Simulation summary

When orthorhombic Ti<sub>3</sub>CrAl<sub>2</sub> in Cmmm, #65 is calculated with DFT (r2SCAN), the absorptive part of the interband relative permittivity at 0.5 eV is 39, the absorptive part of the interband relative permittivity at 0.75 eV is 36, the absorptive part of the interband relative permittivity at 1 eV is 33, the absorptive part of the interband relative permittivity at 1.25 eV is 30, the absorptive part of the interband relative permittivity at 1.5 eV is 33 and the absorptive part of the interband relative permittivity at 2 eV is 32.
When tetragonal Ca<sub>2</sub>RuPt<sub>3</sub>Si<sub>4</sub> in P-4m2, #115 is calculated with DFT (r2SCAN), the absorptive part of the interband relative permittivity at 0.5 eV is 32, the absorptive part of the interband relative permittivity at 0.75 eV is 41, the absorptive part of the interband relative permittivity at 1 eV is 33, the absorptive part of the interband relative permittivity at 1.25 eV is 28, the absorptive part of the interband relative permittivity at 1.5 eV is 26 and the absorptive part of the interband relative permittivity at 2 eV is 20.
When trigonal Y<sub>2</sub>CH<sub>2</sub> in P-3m1, #164 is calculated with DFT (r2SCAN), the absorptive part of the interband relative permittivity at 3 eV is 3.5 and the absorptive part of the interband relative permittivity at 5 eV is 6.8.
We ran DFT (r2SCAN) on rhombohedral Y<sub>2</sub>Zn<sub>15</sub>Al<sub>2</sub> in R-3m, #166 and found that its absorptive part of the interband relative permittivity at 3 eV is 22 and its absorptive part of the interband relative permittivity at 5 eV is 5.0.
When monoclinic Pd<sub>8</sub>Si<sub>2</sub>S in C2/m, #12 is calculated with DFT (r2SCAN), the absorptive part of the interband relative permittivity at 3 eV is 11 and the absorptive part of the interband relative permittivity at 5 eV is 5.9.
When Cu3AgAu4 in Pmma is calculated with DFT (r2SCAN), the absorptive part of the interband relative permittivity at 3 eV is 7.5 and the absorptive part of the interband relative permittivity at 5 eV is 4.3.
When orthorhombic Y<sub>2</sub>ZnAl<sub>3</sub> in Fmmm, #69 is calculated with DFT (r2SCAN), the absorptive part of the interband relative permittivity at 0.5 eV is 28, the absorptive part of the interband relative permittivity at 0.75 eV is 22, the absorptive part of the interband relative permittivity at 1 eV is 19, the absorptive part of the interband relative permittivity at 1.25 eV is 23, the absorptive part of the interband relative permittivity at 1.5 eV is 21 and the absorptive part of the interband relative permittivity at 2 eV is 14.
When monoclinic La<sub>2</sub>AuGa in P2<sub>1</sub>/m, #11 is calculated with DFT (r2SCAN), the absorptive part of the interband relative permittivity at 3 eV is 5.6 and the absorptive part of the interband relative permittivity at 5 eV is 9.2.
When hexagonal Ca<sub>2</sub>InBi<sub>2</sub> in P6<sub>3</sub>/mmc, #194 is calculated with r²SCAN+rVV10, the absorptive part of the interband relative permittivity at 0.5 eV is 11, the absorptive part of the interband relative permittivity at 0.75 eV is 19, the absorptive part of the interband relative permittivity at 1 eV is 19, the absorptive part of the interband relative permittivity at 1.25 eV is 17, the absorptive part of the interband relative permittivity at 1.5 eV is 21 and the absorptive part of the interband relative permittivity at 2 eV is 15.
When tetragonal ZnGa<sub>5</sub>Al<sub>4</sub> in I4, #79 is calculated with DFT (r2SCAN), the absorptive part of the interband relative permittivity at 0.5 eV is 189, the absorptive part of the interband relative permittivity at 0.75 eV is 146, the absorptive part of the interband relative permittivity at 1 eV is 98, the absorptive part of the interband relative permittivity at 1.25 eV is 79, the absorptive part of the interband relative permittivity at 1.5 eV is 60 and the absorptive part of the interband relative permittivity at 2 eV is 26.
When monoclinic AgAuZn<sub>2</sub> in Cm, #8 is calculated with DFT (r2SCAN), the absorptive part of the interband relative permittivity at 3 eV is 10 and the absorptive part of the interband relative permittivity at 5 eV is 3.7.
When monoclinic Hf<sub>5</sub>Co<sub>4</sub> in C2/m, #12 is calculated with DFT (r2SCAN), the absorptive part of the interband relative permittivity at 3 eV is 15 and the absorptive part of the interband relative permittivity at 5 eV is 9.6.